With DFT-r2SCAN, we obtain for NiV5Si2 in No. 115 a volume per atom of 12.4 Å³/atom.
Calculations on ZnGe5As2 in P-4m2 (temperature: 300) with DFT-r2SCAN yield a four-phonon contribution to the total scattering rate of heat-carrying phonons at room temperature (BTE, r2SCAN) of 8.8 %, a MFP below which phonons contribute 50% of κ_lat at room temperature (r²SCAN, BTE) of 204.1 nm and a κL(isotopically pure)/κL(natural) − 1 (r2SCAN, 300 K) of 6.7 %.
Calculations on ordered Hf0.875Zr0.125O2 in No. 1 with r2SCAN+rVV10 yield a magnetic moment per atom of 0.00 μ_B/atom.
With r2SCAN+rVV10, we obtain for PdRb2As2 in No. 63 a volume per atom of 30.0 Å³/atom.
With DFT-HSE06, we obtain for InSiAsO6 in No. 102 a ΔHf of -1.70 eV per atom.
Calculations on a (0 1 0) slab of ordered KIn0.5Ga0.5Sn2 in No. 9 with r2SCAN+rVV10 yield an E_vac − EF of 3.05 eV.
Calculations on TiTaO4 in Cmmm with DFT-r2SCAN yield a K0 of 214 GPa.
Calculations on Ca2C in No. 225 with DFT-HSE06 yield a theoretical smallest direct band-gap energy Eg,dir of 0.83 eV and a ρ of 2.48 g/cm³.
With DFT-r2SCAN, we obtain for Ag3Ge in Pmmn a magnetic moment per atom of 0.00 μ_B/atom.
Calculations on ordered Cd0.5Zn0.5In2SnAs4 in No. 81 with rev-vdW-DF2 yield a theoretical band gap Eg of 0.00 eV.
With r2SCAN, from the Fermi surface, we obtain for Al2ZnHf in No. 123 an average plasma frequency ωp of 5.86 eV.
Calculations on 1T-NiLi2O2 with r2SCAN+U yield a ΔHf of -1.71 eV per atom.
With r2SCAN+U, we obtain for ZnCu2O3 in No. 119 (temperature: 300) (remark: without scattering by spins) a largest eigenvalue of κ_lat (r2SCAN+U, phonon BTE, T = 300 K) of 37.37 W/(m K), an average lattice thermal conductivity of the isotopically pure crystal at room temperature (BTE, r2SCAN+U) of 28.96 W/(m K), a lattice thermal conductivity along the a axis at room temperature from the Boltzmann transport equation with r2SCAN+U of 37.37 W/(m K), a r2SCAN+U phonon thermal conductivity in the b direction at room temperature from the Boltzmann transport equation of 37.37 W/(m K) and a lattice thermal conductivity along the c axis at room temperature (BTE, r2SCAN+U) of 8.60 W/(m K).
With DFT-HSE06, we obtain for MgGe2P2Cl2 in No. 166 a theoretical smallest direct band-gap energy Eg,dir of 2.83 eV.
Calculations on Ta18Pt2AlSb3 in P-3 with r2SCAN+rVV10 yield a magnetic moment per atom of 0.00 μ_B/atom.
Calculations on GaHg2Te3I in No. 31 with r2SCAN+rVV10 yield a K0 of 23 GPa.